First-principles data

compound	system	functional	remark	result
W (110), bare	reaction SiH(NMe2)3 → SiH(NMe2)2* + NMe2* (SiH(NMe2)3 = tris(dimethylamino)silane) at a full inhibitor layer of butanethiol (bound by BuSH → C4H9S* + ½ H2; 6.1 per nm²), less one molecule per cell,, 1.48 nm² periodic slab model	r2SCAN+rVV10	not checked against measurements; from a constrained structure, not a true saddle; the inhibitors move aside, over an unknown barrier; the reference layer relaxed to a lower form	E_TS relative to the separated reactants 3.96 eV; activation energy E_a referenced to the adsorbed state 4.49 eV; TS energy on the inhibited surface relative to that on the uninhibited surface, each at its best site 6.05 eV
bare TiN(100)	reaction [C6H6N]* + GaMe3 → Me* + [C6H6N]GaMe2 (GaMe3 = trimethylgallium) at a full inhibitor layer of aniline (bound by aniline → C6H6N* + ½ H2; 4.5 per nm²), 1.78 nm² cell	rev-vdW-DF2//r2SCAN+rVV10	not checked against measurements; a higher saddle may lie on the way; from a constrained structure, not a true saddle	E_TS relative to the separated reactants 2.21 eV; activation energy E_a referenced to the adsorbed state 2.59 eV
adsorbate-free amorphous HfO2	reaction Ru(tmm)(CO)3 → Ru(tmm)(CO)2* + CO (Ru(tmm)(CO)3 = tricarbonyl(trimethylenemethane)ruthenium) at a full inhibitor layer of aniline (bound by aniline → C6H6N* + H*; 1.7 per nm²), less one molecule per cell,, 1.19 nm² periodic slab model	optB88-vdW//r2SCAN+rVV10	not checked against measurements; one patch of a glass that a learned potential made; the reference layer relaxed to a lower form	E_TS relative to the separated reactants 0.25 eV; activation energy E_a referenced to the adsorbed state 1.36 eV; TS energy on the inhibited surface relative to that on the uninhibited surface, each at its best site 0.11 eV; reaction energy with the products still adsorbed, referenced to the separated reactants -0.15 eV; E(separated products) − E(separated reactants) 0.33 eV
Ru (0001), bare	reaction Si(OH)(OtBu)3 → C12H27O4Si* + H* (by O-H scission; Si(OH)(OtBu)3 = tris(tert-butoxy)(hydroxy)silane) at a full inhibitor layer of butanethiol (bound by BuSH → C4H9S* + ½ H2; 5.7 per nm²), less one molecule per cell,, 1.57 nm² periodic slab model	rev-vdW-DF2//r2SCAN+rVV10	not checked against measurements; a structure isn't fully relaxed; a surface atom is drawn up, over an unknown barrier; from a constrained structure, not a true saddle; the inhibitors move aside, over an unknown barrier	E_TS relative to the separated reactants 5.85 eV; activation energy E_a referenced to the adsorbed state 6.51 eV; TS energy on the inhibited surface relative to that on the uninhibited surface, each at its best site 6.71 eV
bare Cu(111)	reaction [C8H17O3P]H* + Hf(NMe2)4 → [C8H17O3P]Hf(NMe2)3* + HNMe2 (Hf(NMe2)4 = tetrakis(dimethylamido)hafnium) at a full inhibitor layer of octylphosphonic acid (bound by OctPO3H2 → PC8H18O3* + ½ H2; 5.4 per nm²), less one molecule per cell,, 1.48 nm² cell	optB88-vdW//r2SCAN+rVV10	not checked against measurements; from a constrained structure, not a true saddle; the reference layer relaxed to a lower form	E_TS relative to the separated reactants 3.76 eV; activation energy E_a referenced to the adsorbed state 4.47 eV
OH-terminated amorphous SiO2 (4.1 OH nm⁻²)	reaction [C6H5O3P]H* + MoO2Cl2 → [C6H5O3P]MoO2Cl* + HCl at a full inhibitor layer of phenylphosphonic acid (bound by PhPO3H2 + OH* → PC6H6O3* + H2O; 3.4 per nm²), 1.45 nm² periodic slab model	r2SCAN+rVV10	not checked against measurements; one patch of a glass that a learned potential made; the slab has a lower form	E_TS relative to the separated reactants 0.04 eV; activation energy E_a referenced to the adsorbed state 1.16 eV; E(separated products) − E(separated reactants) -0.36 eV